Simulation summary

crystal & space group & case & functional & result \\
\hline
AgAlO$_{2}$ & #107 & pressurized to 8 GPa & r²SCAN+rVV10 & density of states within about 0.2 eV of the Fermi energy 0.188 states/eV per atom; ⟨v$_{F}$⟩ 3.275 10⁵ m/s \\
Ti$_{4}$CdAlC$_{2}$ & #187 & +1.6% (10-10) biaxial strain & AM05 & density of states within about 0.2 eV of the Fermi energy 0.516 states/eV per atom \\